First-principles data

PBE predicts that Al2Ni8CoTa [P4/mmm] has a net magnetic moment μ of 0.1 μ_B/atom.

PBEsol gives MnFeTe2 [P-3m1] a net magnetic moment μ of 1.2 μ_B/atom.

PBEsol predicts that TiScLa2O6 [Pm] has a net magnetic moment μ of 0.1 μ_B/atom.

LAK gives BiFeI [Pmn21] (under uniaxial strain of -2.25% in the [001] direction) a net magnetic moment μ of 0.7 μ_B/atom.